DFT results

1. Mn2Fe3Co2 (space group C2/m): DFT-HSE06 DOS near EF (about ±0.2 eV) 0.369 states/eV per atom, DOS spin polarization near EF -39.55 %, largest on-site spin moment 3.784 μ_B
2. C3 P1 Zr4 (space group R-3m, rhombohedral), Vac_Zr (q = 0) defect (3-fold site), 32-atom host supercell, chemical potentials taken from the elemental phases: DFT-r2SCAN defect formation energy 6.76 eV
3. Co1 F6 Li1 Mg1 Na1 (space group R3, rhombohedral): rVV10+U magnetic moment 0.30 μB/atom
4. Hf2 Ir2 La1 (space group I4/mmm, tetragonal): DFT-PBEsol C33 193.2 GPa, C44 25.53 GPa, polycrystalline Poisson's ratio ν (Hill average) 0.388, polycrystalline longitudinal elastic wave velocity vl 3.746 km s⁻¹, polycrystalline shear wave velocity 1.604 km s⁻¹, θD^el 192.9 K
5. Ba4 Bi3 K1 O1 (space group Fmmm, orthorhombic), Y_Ba defect, 1 in every 16 substituted: DFT-HSE06 (remark: doubtful: a missing or small moment may come from starting with too little spin, or none) calculated highest occupied to lowest unoccupied eigenvalue gap 0.000 eV
6. BaBPO5 (space group P3121), N substituting for O (next to 1 B and 1 P), 1 in 15: DFT-PBEsol total spin magnetic moment of the cell 1 μ_B, largest on-site spin moment 0.369 μ_B
7. Cu1 Ga2 Ti6 (space group P-62m, hexagonal), (10-10) surface plane, slab thickness = 6.3 Å: vdW-DF3-opt2 work function 4.35 eV
8. In3Se2S (space group P3m1), neutral In vacancy (site 1 of 6), 36-atom cell: HSE06+D3(BJ) (remark: doubtful) total spin magnetic moment of the cell 1 μ_B
9. N5 Nb1 Ta2 V2 (space group P3m1, trigonal), Va_N (q = 0) defect (site 4 of 5), 40-atom simulation cell: r²SCAN+D3(BJ)-ATM DOS near EF (about ±0.4 eV) 0.199 states/eV per atom, DOS spin polarization near EF 29.48 %, total spin magnetic moment of the cell 0.982 μ_B, largest on-site spin moment 0.627 μ_B
10. B1 Pd1 Pt2 (space group Cmcm, orthorhombic): MACE-MPA-0 (machine-learned potential) cell volume per atom 13.6 Å³ per atom
11. Ce1 Ru4 Sn6 (space group I-42m, tetragonal), (001) surface plane, slab thickness = 14.6 Å: DFT-r2SCAN work function 4.74 eV
12. Sc3RhAl3Si2 (space group P-62m), (10-10) surface, 17.1 Å film: DFT-r2SCAN DOS near EF (about ±0.2 eV) 0.342 states/eV per atom
13. Cr1 Ir3 (space group Pmmn, orthorhombic), (001) surface plane, slab thickness = 9.3 Å: DFT-r2SCAN work function 5.24 eV
14. Pb1 S5 Sr4 (space group I4/mmm, tetragonal), Sb_S defect (next to 6 Sr), 1 in every 25 substituted: r²SCAN+rVV10 total spin magnetic moment of the cell 1 μ_B, largest on-site spin moment 0.505 μ_B
15. La1 O2 (space group Immm, orthorhombic), Ti_La defect, 1 in every 10 substituted: DFT-PBEsol total spin magnetic moment of the cell 1 μ_B, largest on-site spin moment 0.190 μ_B
16. In1 La3 Mg2 (space group P4/mmm, tetragonal), (110) surface plane, slab thickness = 5.5 Å: DFT-PBEsol work function 3.58 eV